DFT results

With r²SCAN + transition-state theory, we obtain for an O vacancy in amorphous In-Ga oxide (In:Ga = 1:1) (180-atom sample no. 3) (remark: a learned potential made the glass; not checked against measurements; corrected for the glass's own relaxation) an activation energy of the defect diffusion coefficient, charge +2, 100–400 °C of 1.75 eV and a log10 D_0 (cm²/s), q = +2, 100–400 °C of -0.7.

With transition-state theory on optB88-vdW//r²SCAN+rVV10 (no better than guessing on published processes), we obtain for the initial uptake of (2,4-dimethylpentadienyl)(ethylcyclopentadienyl)ruthenium after the inhibitor bis(dimethylamino)dimethylsilane (100 Pa; a layer with a one-molecule gap in each cell wherever it stays, which leaves SiOCH with none) on bare Cu(111) versus methylated amorphous SiO2 (a model of SiOCH), with 2.8 Si-CH3 and 1.4 OH per nm² (precursor at 10 Pa) (remark: r2SCAN+rVV10 missed its lab check on sticking probabilities; first steps on ideal surfaces, not a film's selectivity; one patch of a glass that a learned potential made; the limits are for a further step that takes 1 s or no time; the slab may have a lower form; this approach missed its lab check on selectivity; uptake on Cu(111) may be too high; uptake on SiOCH may be too low) a lower limit of log10 r_uptake(Cu(111)) − log10 r_uptake(SiOCH) at 150 °C of 1.7 and an upper limit of log10 of the uptake rate on Cu(111) over that on SiOCH at 150 °C of 3.2.

With HSE06 ΔSCF on r²SCAN+rVV10 geometries, we obtain for an O atom (in a molecule with no bond to the surface; bonded to H and C; donating an H bond to O) of intact adsorbed acetylacetone (enol) on amorphous SiO₂ surface with OH at an areal density of 4.1 nm⁻² (coverage = 0.69/nm2) (remark: its lab check passed, but had no case like this; one small patch, and a learned potential made the glass; the surface is metastable, as it has a lower form) an O 1s binding energy (referenced to the vacuum level of the adsorbate-free surface, calibrated to one measured line) of 538.76 eV and a ΔBE(O 1s) vs. the substrate peak of 0.59 eV.

Calculations on electron-impact ion-pair formation of Hf⁺ and I⁻ from gas-phase HfI with ωB97M-V//ωB97X-D3(BJ) (remark: not checked against measurements; spin-contaminated; an atom's spin-orbit lowering may be too small) yield an E_th (thermochemical, 0 K) of 6.87 eV.

Calculations on the reaction Si-Si + H2 → Si-H + H-Si of one molecule with one Si-Si bond in a-Si:H with 10 at.% H (H₁₂Si₁₀₈ model) (representative site, bond length 2.44 Å, first shell of attacked Si: 4 Si, first shell of leaving Si: 4 Si at 99°, 107°, 132° to the bond) with PBE0-D3(BJ) on r²SCAN+rVV10 geometries (remark: a learned potential made the glass) yield a theoretical zone-centre energy gap of the cell prior to the molecule's arrival of 2.23 eV, a theoretical cell bandgap at the Γ point with the molecule adjacent, prior to reaction of 2.22 eV and a theoretical cell bandgap at the Γ point after the reaction of 2.20 eV.

With r²SCAN+rVV10, we obtain for the reaction AsH3(g) → AsH2* + H* (dissociative adsorption) at the two atoms of one dimer (bare Ge and bare Ge) on clean Ge(001)-(2×1) under −3.0% biaxial strain (2.41 nm² supercell) (remark: not checked against measurements) an E_ads before reaction (negative = bound) of -0.83 eV and a ΔE_rxn from the separated reactants to the product of -1.73 eV.

Calculations on the gas-phase abstraction Ru(PhEt)(chd) + CH3 → Ru(cyclo[C(CH2CH2)CHCHCHCHCH])(chd) + CH4 (PhEt: ethylbenzene, chd: 1,3-cyclohexadiene) with transition-state theory with Eckart tunneling on PBE0-D3(BJ)//ωB97X-D3(BJ) (remark: not checked against measurements) yield a log10 of the high-pressure-limit rate constant (cm³ molecule⁻¹ s⁻¹) at 100 °C of -18.0, a log10 of the high-pressure-limit rate constant (cm³ molecule⁻¹ s⁻¹) at 200 °C of -17.2, a log10 of the high-pressure-limit rate constant (cm³ molecule⁻¹ s⁻¹) at 300 °C of -16.6 and a log10 of the high-pressure-limit rate constant (cm³ molecule⁻¹ s⁻¹) at 400 °C of -16.1.

With r²SCAN+rVV10, we obtain for the etch step (*N)2(*NH)SiF + H2O(g) → (*N)(*NH)SiF(OH) + *NH (H2O breaking the Si-N back bond (to *N)) on β-Si3N4(0001) with 6.0 OH and 6.0 NH per nm² (1.50 nm² cell) (remark: the saddle covers only a later part of the step; the saddle may be that of another motion; the surface is metastable, as it has a lower form) a zero-point contribution to the activation barrier measured from the adsorbed reactant of -0.02 eV and a zero-point energy difference, transition state minus isolated reactants of 0.07 eV.

With LDA on r²SCAN+rVV10 geometries, we obtain for a free-standing (111) film of 5 cation layers cut from polar orthorhombic (Pca21) ZrO2 (polar axis c, with 6 H2O taken up on each face per 46 Å² cell) (remark: not checked against measurements) a parent bulk phase energy with the monoclinic (P21/c) bulk set to zero of 40.1 meV per cation.

Calculations on Ge dangling bond back-bonded to two Ge and one O near the GeO₂/Ge(001) interface (0.9 Å into the Ge from interface 1, total charge 0, reaction: Ge-H + H′2 → Ge-H′ + HH′) with HISS (remark: one path at one site in one model; an end point may not be fully relaxed; more than one step, with one saddle converged; not checked against measurements) yield an energy barrier from the initial state to the transition state of 2.85 eV and a reverse barrier of 3.00 eV.

Calculations on a free pair of neutral aluminum and molybdenum atoms (lowest state identified, spin-unrestricted SCF) with scalar-relativistic r²SCAN yield a ⟨S²⟩ value at R = 1.8 Å of 3.86, a ⟨S²⟩ value at R = 2 Å of 8.87, a ⟨S²⟩ value at R = 2.2 Å of 9.01 and a ⟨S²⟩ value at R = 2.4 Å of 9.20.

Calculations on Rh(acac)3 adsorbed on Si-terminated MnP-type RhSi(011) (axes b < a < c) (acac: acetylacetonate) with RPBE//rev-vdW-DF2 (remark: the same calculation in rev-vdW-DF2 missed its lab check) yield an E_ad (negative = bound) of 0.98 eV and an E_f (vs. Rh(s), CH₄(g), H₂O(g), H₂(g)) of 20.63 eV.

With r²SCAN-D4//ωB97X-D3(BJ), we obtain for the gas-phase dissociative ionization e⁻ + WF5(OSiMe3) → WF4(OSiMe3) + F⁺ + 2 e⁻ (remark: not checked against measurements) an E_th (thermochemical, 0 K) of 22.93 eV.

With BEEF-vdW on rev-vdW-DF2 geometries, we obtain for an ordered monolayer of the phosphonic acid C12H27O3P (R-PO(OH)2 → RPO3H* + H*, R = dodecyl, H* on a surface anion) on bare rutile TiO2(110) (remark: not checked against measurements; sensitive to the slab's thickness; a small difference, which magnifies errors; at one density or more, protons moved, so the layer isn't quite the equation's product) a ΔE_rxn per additional molecule for a coverage change from 2.61 to 3.49 nm⁻² (exothermic if negative) of -1.9 eV.

Calculations on the gas-phase dissociation InMe3(OMe2) → InMe3 + Me2O with B2GP-PLYP-D3(BJ)//ωB97X-D3(BJ) (remark: not checked against measurements) yield a dissociation energy at 0 K of 0.56 eV.

Calculations on the bcc Mo(110) / one sheet of h-BN / bcc Mo(110) junction (stacking order bottom→top, 7:9:7 surface-cell matching, strains up to 1.3%, each layer's close-packed direction rotated by 6°, then 6°, relative to the one beneath, sheet aligned by its zigzag rows) with rev-vdW-DF2 (remark: the same calculation in r2SCAN missed its lab check; an idealized interface; a layer is distorted or partly rebuilt) yield a work of adhesion (between the h-BN and the upper Mo) of 1.21 J/m².